According to SCAN+rVV10, monoclinic Ti6PtNiSi8 (space group Pm) has a density of states N(E) averaged over approximately E_F ± 0.4 eV of 0.546 states/eV per atom. At the DFT (LDA) level, a substitutional palladium impurity at the iridium site (11-fold site) in rhombohedral Sc2Hf2Ir3 (space group R-3m) (sublattice concentration 1/21) shows a density of states N(E) averaged over approximately E_F ± 0.4 eV of 0.429 states/eV per atom. According to DFT (LDA), orthorhombic CoNi3Al4 (space group Pmmm) has a density of states N(E) averaged over approximately E_F ± 0.4 eV of 0.502 states/eV per atom. At the hybrid DFT (HSE06) level, rhombohedral SrNbO3 (space group R-3c) (remark: doubtful) shows a density of states N(E) averaged over approximately E_F ± 0.4 eV of 0.258 states/eV per atom. According to DFT (LDA), HfTi3C2N2 (space group P4/mmm) has a density of states N(E) averaged over approximately E_F ± 0.4 eV of 0.315 states/eV per atom. At the LAK level, TaSiC2 (space group P-4m2) shows a density of states N(E) averaged over approximately E_F ± 0.4 eV of 0.235 states/eV per atom. At the DFT (LDA) level, rhombohedral Y8GaP3Se4 (space group R-3m) shows a density of states N(E) averaged over approximately E_F ± 0.4 eV of 0.304 states/eV per atom. At the DFT-PBEsol level, a neutral Mo-on-Ta antisite (next to 2 Mo and 6 W) in Ta3W3Mo2 (space group P-1) (32-atom cell) shows a density of states N(E) averaged over approximately E_F ± 0.4 eV of 0.480 states/eV per atom. According to optB88-vdW, monoclinic Ag9Cu3Sn4 (space group Pm) (remark: doubtful) has a density of states N(E) averaged over approximately E_F ± 0.4 eV of 0.292 states/eV per atom. According to DFT-PBEsol, a substitutional arsenic impurity at the germanium site (next to 2 Ir and 2 Ni) in orthorhombic La2Ni3IrGe4 (space group Cmm2) (sublattice concentration 1/12) has a density of states N(E) averaged over approximately E_F ± 0.4 eV of 0.666 states/eV per atom. According to DFT-PBEsol, a substitutional carbon impurity at the boron site in monoclinic Y2Ru2BSi2 (space group C2/m) (sublattice concentration 1/4) has a density of states N(E) averaged over approximately E_F ± 0.4 eV of 0.437 states/eV per atom. At the DFT-PBEsol level, a substitutional platinum impurity at the palladium site (12-fold site) in tetragonal Pd5AgSe (space group P4/mmm) (sublattice concentration 1/20) shows a density of states N(E) averaged over approximately E_F ± 0.4 eV of 0.571 states/eV per atom. According to SOGGA, rhombohedral Ni3Au2In2 (space group R-3m) has a density of states N(E) averaged over approximately E_F ± 0.4 eV of 0.596 states/eV per atom. According to DFT (r2SCAN), P substituting for C (site 1 of 6) in Hf2Mo2C3Si (space group P3m1) (5.56% P) has a density of states N(E) averaged over approximately E_F ± 0.4 eV of 0.375 states/eV per atom. At the DFT (r2SCAN) level, a neutral Zr-on-Al antisite in Zr6Al2P (space group P31m) (54-atom cell) shows a density of states N(E) averaged over approximately E_F ± 0.4 eV of 0.823 states/eV per atom. At the BEEF-vdW level, a substitutional lead impurity at the silver site (4-fold site) in hexagonal YAg6Al4 (space group P-6m2) (sublattice concentration 1/18) shows a density of states N(E) averaged over approximately E_F ± 0.4 eV of 0.290 states/eV per atom.